Q: What does r2SCAN on r2SCAN+rVV10 geometries give for a C atom (in C5H9O2; bonded to 2 O and C) of reacted tBuCOOH (split into C5H9O2 (on Si) and H (on O)) on dried amorphous SiO2, with strained, exposed Si and 1.4 free OH per nm² (coverage 0.69 per nm²) (remark: one small patch, and a learned potential made the glass; the surface is metastable, as it has a lower form; other products may be lower; less sure, as electrons probably drifted into a level that the hole pulls down)?
A: The q_Bader(C) with the core hole (hole charge included) is 0.49 e and the adsorbate Bader electron gain in the core-hole state (overstates charge transfer) is 0.12.

Task: estimate the r2SCAN on r2SCAN+rVV10 geometries result for a C atom (bonded to 3 H and O) of intact adsorbed MeOH on bare NiAl (110) substrate (at a coverage of 1.08/nm²).
Answer: ground-state QTAIM charge of C 0.41 e, q_Bader(C) with the core hole (hole charge included) -0.69 e and adsorbate Bader electron gain in the core-hole state (overstates charge transfer) 0.47

Q: What does r2SCAN give for interstitial N next to interstitial O in 4H-SiC (space group P63mc) (4H polytype, charge -1, on the C site with 4 Si at 1.88 to 1.90 Å)?
A: The q_Bader(C) for one atom 0.9 Å from the defect center is -0.45 e, the q_Bader(Si) for one atom 1.4 Å from the defect center is 2.87 e, the q_Bader(Si) for one atom 2.3 Å from the defect center is 2.73 e, the q_Bader(Si) for one atom 2.4 Å from the defect center is 2.74 e, the ⟨q_Bader⟩ over 2 C atoms at 2.5 Å from the defect centre is -2.71 e and the q_Bader(Si) for one atom 2.7 Å from the defect center is 2.84 e.

Task: estimate the r2SCAN on r2SCAN+rVV10 geometries result for a C atom (bonded to 3 H and Si; one of 3 alike) of gaseous (hexafluoroacetylacetonato)(vinyltrimethylsilane)copper (Cu(hfac)(vtms)) (gas phase, single molecule).
Answer: ground-state QTAIM charge of C -0.67 e, q_Bader(C) with the core hole (hole charge included) -1.38 e and max–min spread in initial-state C 1s chemical shifts among like atoms 0.23 eV

Q: What does r2SCAN on r2SCAN+rVV10 geometries give for a C atom (bonded to 3 H and C; one of 8 alike) of intact adsorbed Hf(OiPr)4 on hydroxylated α-Al₂O₃(0001) surface with 15.3 bridging OH groups per nm² (at a coverage of 0.73/nm²)?
A: The ground-state QTAIM charge of C is 0.01 e, the q_Bader(C) with the core hole (hole charge included) is -1.10 e, the adsorbate Bader electron gain in the core-hole state (overstates charge transfer) is 0.08 and the max–min spread in initial-state C 1s chemical shifts among like atoms is 0.29 eV.

Task: estimate the r2SCAN on r2SCAN+rVV10 geometries result for a C atom (bonded to O and 2 C) of intact adsorbed acetone on bare Ir(111) surface (at a coverage of 0.98/nm²).
Answer: ground-state QTAIM charge of C 0.88 e, q_Bader(C) with the core hole (hole charge included) -0.22 e and adsorbate Bader electron gain in the core-hole state (overstates charge transfer) 1.00

Task: estimate the r2SCAN on r2SCAN+rVV10 geometries result for a C atom (bonded to 2 H, N and C) of intact adsorbed HNEtMe on bare RuAl(110) (coverage 1.00 per nm²).
Answer: ground-state QTAIM charge of C 0.34 e, q_Bader(C) with the core hole (hole charge included) -0.78 e and adsorbate Bader electron gain in the core-hole state (overstates charge transfer) 0.39

Q: What does r2SCAN on r2SCAN+rVV10 geometries give for a C atom (in C8H25N4Zr; bonded to 3 H and N; one of 8 alike) of reacted Zr(NMe2)4 (turned into C8H25N4Zr (with H from the slab, on Hf and O)) on amorphous HfO2 with 6.7 OH per nm² (coverage 0.84 per nm²) (remark: one small patch, and a learned potential made the glass; other products may be lower)?
A: The ground-state QTAIM charge of C is 0.41 e, the q_Bader(C) with the core hole (hole charge included) is -0.74 e, the adsorbate Bader electron gain in the core-hole state (overstates charge transfer) is 0.12 and the max–min spread in initial-state C 1s chemical shifts among like atoms is 0.57 eV.

Q: What does r2SCAN on r2SCAN+rVV10 geometries give for a C atom (bonded to 2 H and 2 C; one of 3 alike) of gaseous tris(ethylcyclopentadienyl)yttrium (Y(EtCp)3) (isolated molecule)?
A: The ground-state QTAIM charge of C is 0.03 e and the q_Bader(C) with the core hole (hole charge included) is -1.09 e.

Task: estimate the r2SCAN on r2SCAN+rVV10 geometries result for a C atom (in C4H10O3P; bonded to 2 H and 2 C; one of 2 alike) of reacted BuPO3H2 (split into C4H10O3P (on Zr) and H (on O)) on (1̄11)-oriented monoclinic ZrO₂ after surface hydroxylation (4.5 × 10¹⁴ OH/cm² in bridging sites) (at a coverage of 0.75/nm²) (remark: other products may be lower).
Answer: ground-state QTAIM charge of C 0.10 e, q_Bader(C) with the core hole (hole charge included) -1.04 e, adsorbate Bader electron gain in the core-hole state (overstates charge transfer) 0.08 and max–min spread in initial-state C 1s chemical shifts among like atoms 0.25 eV

Task: estimate the r2SCAN on r2SCAN+rVV10 geometries result for a C atom (bonded to H, 2 C and Ru; C-C 1.43 Å, C-Ru 2.18 Å) of gaseous (2,4-dimethylpentadienyl)(ethylcyclopentadienyl)ruthenium (Ru(EtCp)(dmpd)) (gas phase, single molecule).
Answer: ground-state QTAIM charge of C -0.19 e and q_Bader(C) with the core hole (hole charge included) -1.21 e

Task: estimate the r2SCAN on r2SCAN+rVV10 geometries result for a C atom (bonded to 3 H and C; one of 2 alike) of intact adsorbed acetylacetone (enol) on bare NiSi(010), in the setting Pnma, whose b is the shortest axis (coverage 0.89 per nm²) (remark: the thin slab distorts; the surface is metastable, as it has a lower form).
Answer: ground-state QTAIM charge of C 0.07 e, q_Bader(C) with the core hole (hole charge included) -1.11 e, adsorbate Bader electron gain in the core-hole state (overstates charge transfer) 0.46 and max–min spread in initial-state C 1s chemical shifts among like atoms 0.08 eV

Task: estimate the r2SCAN on r2SCAN+rVV10 geometries result for a C atom (in C2H3O2; bonded to 3 H and C) of reacted acetic acid (split into C2H3O2 (on Zn) and H (on O)) on hydroxylated wurtzite ZnO(0001), with 5.6 bridging OH per nm² (coverage 0.92 per nm²) (remark: the slab has an unscreened polarization field; other products may be lower).
Answer: ground-state QTAIM charge of C 0.01 e, q_Bader(C) with the core hole (hole charge included) -1.10 e and adsorbate Bader electron gain in the core-hole state (overstates charge transfer) 0.14

Q: What does r2SCAN on r2SCAN+rVV10 geometries give for a C atom (bonded to 2 H, C and Ga; one of 3 alike) of intact adsorbed GaEt3 on Ru(0001), with a quarter layer of O in hcp hollows (2×2) (coverage 0.99 per nm²) (remark: at best metastable, as a reacted form is lower)?
A: The ground-state QTAIM charge of C is -0.35 e, the q_Bader(C) with the core hole (hole charge included) is -1.17 e and the adsorbate Bader electron gain in the core-hole state (overstates charge transfer) is 0.37.

Q: What does r2SCAN on r2SCAN+rVV10 geometries give for a C atom (in C2H3O; bonded to 3 H and C) of reacted acetic acid (split into C2H3O (on Ta) and OH (on Ta)) on structurally distorted (100)-oriented cubic TaN with a bare surface (at a coverage of 0.65/nm²) (remark: the thin slab distorts; the surface is metastable, as it has a lower form; other products may be lower)?
A: The ground-state QTAIM charge of C is 0.06 e, the q_Bader(C) with the core hole (hole charge included) is -1.10 e and the adsorbate Bader electron gain in the core-hole state (overstates charge transfer) is 0.67.

Task: estimate the r2SCAN on r2SCAN+rVV10 geometries result for a C atom (in C2H5; bonded to 2 H and C, and to Rh of the surface) of the adsorbed product of the step ZnEt2 → ZnEt* + Et* on bare Rh(111) surface (at a coverage of 1.01/nm²) (remark: the product may have lower forms).
Answer: ground-state QTAIM charge of C -0.12 e, q_Bader(C) with the core hole (hole charge included) -1.06 e and adsorbate Bader electron gain in the core-hole state (overstates charge transfer) 0.78

Task: estimate the r2SCAN on r2SCAN+rVV10 geometries result for a C atom (bonded to O and 2 C) of intact adsorbed hexafluoroacetylacetone (enol) on bare TiN (100) substrate (at a coverage of 0.86/nm²) (remark: at best metastable, as a reacted form is lower).
Answer: ground-state QTAIM charge of C 0.48 e, q_Bader(C) with the core hole (hole charge included) -0.54 e and adsorbate Bader electron gain in the core-hole state (overstates charge transfer) 0.70

Task: estimate the r2SCAN on r2SCAN+rVV10 geometries result for a C atom (in C2H6In; bonded to 3 H and In) of reacted InMe3 (split into C2H6In (on Si and Ti) and CH3 (on Si)) on pristine (001) facet of C54-type TiSi₂ (at a coverage of 0.64/nm²) (remark: the thin slab distorts; the surface is metastable, as it has a lower form; other products may be lower).
Answer: ground-state QTAIM charge of C -0.36 e, q_Bader(C) with the core hole (hole charge included) -1.19 e and adsorbate Bader electron gain in the core-hole state (overstates charge transfer) 0.70

Q: What does r2SCAN on r2SCAN+rVV10 geometries give for a C atom (in C5O5W; bonded to O and W, and to 3 Co of the surface) of reacted W(CO)6 (split into C5O5W (on Co) and CO (on Co)) on bare Co(0001) surface (at a coverage of 1.19/nm²) (remark: other products may be lower)?
A: The ground-state QTAIM charge of C is 0.38 e, the q_Bader(C) with the core hole (hole charge included) is -0.29 e, the site-resolved C spin moment in the electronic ground state is -0.06 Bohr magnetons, the C atomic spin moment (core-hole state) is -0.12 Bohr magnetons and the adsorbate Bader electron gain in the core-hole state (overstates charge transfer) is 1.09.

Q: What does r2SCAN give for the (C_O–F_O) defect complex in c-In₂O₃ (charge -1, atom: C with 4 In at 2.12 to 2.16 Å, part of the defect)?
A: The C Bader charge q (ground state) is -1.37 e.

Task: estimate the r2SCAN on r2SCAN+rVV10 geometries result for a C atom (bonded to 3 H and C; 2.2 Å above the adsorbate-free surface's top heavy atom) of intact adsorbed iPrOH on hydroxylated anatase TiO2(001), with 4.7 terminal OH per nm² (coverage 0.78 per nm²) (remark: the real surface's full reconstruction is left out).
Answer: ground-state QTAIM charge of C 0.00 e, q_Bader(C) with the core hole (hole charge included) -1.11 e and adsorbate Bader electron gain in the core-hole state (overstates charge transfer) 0.09

Q: What does r2SCAN on r2SCAN+rVV10 geometries give for a C atom (bonded to 3 F and C; C-F 1.32 to 1.36 Å, C-C 1.55 Å) of intact adsorbed hexafluoroacetylacetone (enol) on β-Si₃N₄ (0001) facet functionalized with NH₂ at 6.0/nm² and NH at 6.0/nm² (at a coverage of 0.67/nm²) (remark: at best metastable, as a reacted form is lower; less sure, as electrons probably drifted into a level that the hole pulls down)?
A: The q_Bader(C) with the core hole (hole charge included) is 0.90 e and the adsorbate Bader electron gain in the core-hole state (overstates charge transfer) is 0.17.

Task: estimate the r2SCAN result for a C_O center in tetragonal rutile SnO₂ (charge +4, atom: C with 3 O at 1.43 to 1.45 Å and 1 Sn at 2.35 Å, part of the defect) (remark: metastable, as the same atoms form a lower defect; a lower, rearranged state exists).
Answer: C Bader charge q (ground state) 1.14 e

Q: What does r2SCAN give for an extra C atom in amorphous W2N (in one cell, at the highest saddle of the easiest endless path, with nearby atoms W 2.04, W 2.05, W 2.09, W 2.13, W 2.50 Å away) (remark: a learned potential made the glass)?
A: The C Bader charge is -1.40 e, the est. partial vol. of C is 7.2 Å^3 and the displacement of the most displaced host atom (W) is 0.66 Å.

Q: What does r2SCAN on r2SCAN+rVV10 geometries give for a C atom (bonded to 3 H and C; one of 4 alike) of intact adsorbed SiH3(NiPr2) on clean Si(100)-p(2×2) surface with asymmetric dimers (at a coverage of 0.85/nm²) (remark: at best metastable, as a reacted form is lower)?
A: The ground-state QTAIM charge of C is -0.04 e, the q_Bader(C) with the core hole (hole charge included) is -1.15 e, the adsorbate Bader electron gain in the core-hole state (overstates charge transfer) is 0.15 and the max–min spread in initial-state C 1s chemical shifts among like atoms is 0.18 eV.

Q: What does r2SCAN on r2SCAN+rVV10 geometries give for a C atom (in CH3; bonded to 3 H, and to 3 W of the surface; one of 2 alike) of reacted AlMe3 (split into CH3Al (on W) and 2 × CH3 (on W)) on bare W(110) surface (at a coverage of 0.88/nm²) (remark: other products may be lower)?
A: The ground-state QTAIM charge of C is -0.61 e, the q_Bader(C) with the core hole (hole charge included) is -1.32 e, the adsorbate Bader electron gain in the core-hole state (overstates charge transfer) is 0.66 and the max–min spread in initial-state C 1s chemical shifts among like atoms is 0.09 eV.

Q: What does r2SCAN on r2SCAN+rVV10 geometries give for a C atom (bonded to H, N and C) of intact adsorbed pyridine on bare Mo(110) surface (at a coverage of 0.89/nm²)?
A: The ground-state QTAIM charge of C is 0.26 e, the q_Bader(C) with the core hole (hole charge included) is -0.81 e and the adsorbate Bader electron gain in the core-hole state (overstates charge transfer) is 0.84.

Task: estimate the r2SCAN on r2SCAN+rVV10 geometries result for a C atom (bonded to N and 3 C; one of 2 alike) of gaseous bis(tert-butylimido)bis(dimethylamido)tungsten (W(NtBu)2(NMe2)2) (gas phase, single molecule).
Answer: ground-state QTAIM charge of C 0.46 e and q_Bader(C) with the core hole (hole charge included) -0.64 e